* Mo2C [Pbcn, No. 60], zinc diffusion via vacancies, replacing molybdenum, paired with a molybdenum vacancy, axes a < c < b, rich limits from the pure elements or spontaneous vacancy formation, competing compounds not considered: r2SCAN (remark: this method missed its lab check; diffusion in real samples may be far faster) diffusion activation energy at the equilibrium vacancy concentration under Mo-rich conditions 5.03 eV, diffusion activation energy at the equilibrium vacancy concentration under C-rich conditions 4.77 eV
* Nb6 cluster adsorbed on clean RuAl(110), energetically preferred flat adsorption geometry: PBEsol minimum Nb–Nb distance within the cluster 2.53 Å, distance to the nearest surface Ru atom 2.32 Å, Q_Bader of the cluster 1.47 e, ms of the cluster (Hirshfeld, net) 0.0 Bohr magnetons, binding energy of the cluster to the surface, relative to the free cluster in the same frozen geometry (positive if bound) 22.53 eV
* intermediate in the aqueous oxidation of the Si-Si bond of Si(OH)3-SiH2CH3 (a cluster model of carbon-doped silicon) by HO2⁻, 3 further explicit waters, etchant at 1 mol/L, multistep oxidation; at this point: adduct: B3LYP-D4/C-PCM distance between the central Si and the leaving Si 2.367 Å
* Si0.5Ge0.5(100)-(2×1), with one F on each dimer atom, etch step (*Ge)(*Si)(*SiF)GeF + F(g) → (*Si)(*SiF)GeF2 + *Ge• (F• breaking the Ge-Ge back bond), at a site where one Ge atom starts bonded to F at 1.74, Si at 2.40, Si at 2.47, Ge at 2.44 Å, 1.22 nm² cell: r2SCAN+rVV10 (remark: its electronic state is in doubt; one random arrangement of the alloy) ΔZPE of reaction (separated reactants → product) 0.04 eV
* substrate-free film of 6 cation layers cut parallel to (10-10) from a wurtzite-type AlN crystal (P63mc), 1 La_Al in a bare 3×2 cell of 92 Å², dopants in the first cation layer: r2SCAN+rVV10 (remark: not checked against measurements) average change in bond vectors upon doping, cation layer 1 counted from the surface near the dopants 0.11 Å, average change in bond vectors upon doping, cation layer 2 counted from the surface near the dopants 0.02 Å, average change in bond vectors upon doping, cation layer 3 counted from the surface near the dopants 0.00 Å, average change in bond vectors upon doping, cation layer 4 counted from the surface near the dopants 0.00 Å, average change in bond vectors upon doping, cation layer 5 counted from the surface near the dopants 0.00 Å, average change in bond vectors upon doping, cation layer 6 counted from the surface near the dopants 0.00 Å
* zircon-type HfSiO4, interstitial vanadium diffusion, path: the lowest for long-range travel along one line, charge +2: r2SCAN (remark: not checked against measurements) Em 1.05 eV, migration volume ΔVm = ∂Em/∂P 2.3 Å³
* Si2N2O [Cmc21], Sc on Si's site, charge 0, spin 1/2, about C1 symmetry, nucleus: O with 2 Si at 1.61 to 1.64 Å, 2.64 Å from the atom with the most spin: HSE06 local p-channel spin population (PAW-sphere projection) 0.022 electrons
* vapor-phase protolysis SiH2(N(CH3)2)(OCH3) + CH3OH → SiH(N(CH3)2)(OCH3)2 + H2: ωB97M-V//ωB97X-D3(BJ) Eckart κ(T) for the highest transition state at T = 100 °C 2.7, Eckart κ(T) for the highest transition state at T = 200 °C 1.8, Eckart κ(T) for the highest transition state at T = 300 °C 1.5, Eckart κ(T) for the highest transition state at T = 400 °C 1.3